Computed values

intermetallic Co2Pd2Ni3 (space group Imm2, #44), (100) facet, 6.4 Å thick film
functional: r2SCAN
magnetic moment per atom: 1.05 μB/atom

francium sodium iron chloride Fr2NaFeCl6 (space group Fm-3m, #225), (110) facet, 7.3 Å thick film
functional: HSE06
magnetic moment per atom: 0.50 μB/atom

Pt7Ni2, (11-20) film, about 7 Å thick ({211} on the underlying cubic axes), with Pd for the outermost Pt
functional: PBEsol
magnetic moment per atom: 0.36 μB/atom

intermetallic CoPtNi3 (space group R3m, #160), (11-20) facet, 7.7 Å thick film
functional: r2SCAN
magnetic moment per atom: 0.90 μB/atom

intermetallic MnFe4Ni5 (space group P4/m, #83)
functional: r2SCAN
magnetic moment per atom: 1.87 μB/atom

manganese copper oxide MnCu3O4 (space group Fmmm, #69)
functional: WC
magnetic moment per atom: 0.44 μB/atom

Ru2Ni3Pt5Pd2 (space group Imm2)
functional: HSE12
magnetic moment per atom: 0.79 μB/atom

cesium vanadium fluoride Cs2VF4 (space group I4/mmm, #139), (001) facet, 7.3 Å thick film
functional: PBEsol
remark: not the ground state; doubtful: the k-mesh, or the interpolation on it, may be too coarse
magnetic moment per atom: 0.42 μB/atom

zirconium iron silicide ZrFe4Si2 (space group P4_2/mnm, #136)
functional: PBEsol+SOC
magnetic moment per atom: 0.43 μB/atom

intermetallic Co2Pd6Ni (space group Fmmm, #69), (100) facet, 7.6 Å thick film
functional: PBEsol
magnetic moment per atom: 0.77 μB/atom

Np4SO3 (space group Pm-3m, #221)
functional: HSE06
magnetic moment per atom: 2.14 μB/atom

CrCdO6I (space group P312, #149), (11-20) facet, 5.1 Å thick film
functional: r2SCAN
remark: not the ground state
magnetic moment per atom: 0.11 μB/atom

Mn3B4 (space group Immm), (100) surface, 7.3 Å film
functional: PBEsol
magnetic moment per atom: 0.73 μB/atom

L10 CoNi
functional: mBEEF
magnetic moment per atom: 1.26 μB/atom
experiment: Co0.5Ni0.5 (alloy, Fm-3m): saturation moment per atom = 1.14 μB

YMo2W2Cu3O12 (space group C2/m)
functional: HSE03
magnetic moment per atom: 0.23 μB/atom

cobalt bismuth oxide Co2BiO6 (space group P-31m, #162)
functional: r2SCAN+rVV10
magnetic moment per atom: 0.15 μB/atom